DFT results

r2SCAN+rVV10 run on ordered Mg₀.₅Zn₀.₅Se (space group P4̄m2, no. 115), Se-site Bi, chemically ordered alloy finished: Q_Bader(Bi), q = +3 = 0.49 e, Q_Bader(Bi), q = 0 = -0.85 e, Q_Bader(Bi), q = -1 = -1.27 e